{"formula": "Ca/Ta co-substituted anatase TiO2 with 1 Ca and 2 Ta on the Ti sublattice per 8 f.u.", "case": "lowest-energy configuration found, relaxed to zero stress, space group P1, parent anatase axes with a ≤ b, single domain at 0 K and constant strain", "xc": "r2SCAN+rVV10 with PBEsol's Born charges and ε∞", "remark": "this method missed its lab check; the cell is polar, so this may be a frozen ferroelectric's response", "average total (electronic + ionic) dielectric constant": 37.0, "εa(0)": 37.5, "static permittivity εb": 51.5, "static permittivity parallel to the c axis": 22.1}
{"formula": "Ce-doped monoclinic HfO2 (P21/c) with 6.25% of cation sites substituted", "case": "epitaxially strained to the (001) plane of the polar phase at -3% biaxial strain, in its own lowest-energy orientation, single Hf30Ce2O64 SQS", "xc": "PBEsol", "remark": "not checked against measurements", "average low-frequency dielectric constant at constant strain": 18.1, "static relative permittivity perpendicular to the film plane, strain held fixed, long axis along the normal and twofold axis lying in the plane": 15.8, "average high-frequency dielectric constant ε∞": 5.16, "smallest principal static relative permittivity, strain-clamped": 15.5, "intermediate principal value of the clamped static dielectric tensor": 18.7, "highest principal static relative permittivity at constant strain": 20.2}
{"formula": "polar orthorhombic HfO2 (space group 29) with cation-site Y at 12.5% and compensating O vacancies on 3.12% of the O sublattice", "case": "(111) thin film under 0% biaxial strain, one quasirandom Hf28Y4O62 supercell", "xc": "r2SCAN", "remark": "not checked against measurements", "average low-frequency dielectric constant at constant strain": 22.3, "εzz^S (static, z along the film normal)": 21.8, "average high-frequency dielectric constant ε∞": 4.56, "long-axis (a) static dielectric constant, strain-clamped": 19.4, "constant-strain static dielectric constant, b-axis component": 23.0, "static dielectric constant along the polar c axis at fixed strain": 24.6}
{"formula": "Ce-doped monoclinic Hf0.5Zr0.5O2 (P21/c) with 12.5% of cation sites substituted", "case": "epitaxially strained to the (001) plane of the polar phase at +2% biaxial strain, in its own lowest-energy orientation, single Hf14Zr14Ce4O64 SQS", "xc": "PBEsol", "remark": "not checked against measurements", "average low-frequency dielectric constant at constant strain": 21.2, "static permittivity normal to the film at fixed strain, with its long axis in the film's plane and its twofold axis in the film's plane": 23.8, "average high-frequency dielectric constant ε∞": 5.40, "smallest principal static relative permittivity, strain-clamped": 18.4, "intermediate principal value of the clamped static dielectric tensor": 21.3, "highest principal static relative permittivity at constant strain": 23.8}
{"formula": "TiO2 with a rutile-type crystal structure", "case": "single-domain (111)-oriented film, pseudomorphic on RuO2, Cm symmetry, axes of the ideal rutile cell with a ≤ b, at 0 K and constant strain", "xc": "LDA", "remark": "the same calculation in r2SCAN+rVV10 missed its lab check; its symmetry isn't settled; undoped rutile TiO2 comes out much too soft", "average total (electronic + ionic) dielectric constant": 251, "zero-frequency dielectric constant for E ⊥ film plane": 292, "εa(0)": 149, "static permittivity εb": 149, "static permittivity parallel to the c axis": 454}
{"formula": "In- and Nb-codoped o-HfO2 (Pca2₁), In at 6.25% and Nb at 6.25% of the cation sublattice", "case": "0 GPa, Hf28In2Nb2O64 quasirandom supercell, single configuration", "xc": "HSE06", "average low-frequency dielectric constant at constant strain": 21.9, "long-axis (a) static dielectric constant, strain-clamped": 19.1, "constant-strain static dielectric constant, b-axis component": 23.9, "static dielectric constant along the polar c axis at fixed strain": 22.7}
{"formula": "polar orthorhombic HfO2 (space group 29) with cation-site Y at 6.25% and compensating O vacancies on 1.56% of the O sublattice", "case": "0 GPa, Hf30Y2O63 quasirandom supercell, single configuration", "xc": "HSE06", "average low-frequency dielectric constant at constant strain": 20.9, "long-axis (a) static dielectric constant, strain-clamped": 18.4, "constant-strain static dielectric constant, b-axis component": 22.1, "static dielectric constant along the polar c axis at fixed strain": 22.2}
{"formula": "ZrO2 (Pca2₁) doped with Ce at 12.5% of the cation sublattice", "case": "(111) thin film under +2% biaxial strain, one quasirandom Zr28Ce4O64 supercell", "xc": "r2SCAN+rVV10", "remark": "not checked against measurements", "average low-frequency dielectric constant at constant strain": 31.0, "εzz^S (static, z along the film normal)": 29.6, "average high-frequency dielectric constant ε∞": 5.29, "long-axis (a) static dielectric constant, strain-clamped": 24.4, "constant-strain static dielectric constant, b-axis component": 32.3, "static dielectric constant along the polar c axis at fixed strain": 36.4}